{"formula": "Mn3Sb2S6", "sg": "Cmc2_1", "xc": "r²SCAN+rVV10", "minimum optical vibrational frequency [cm-1]": 9}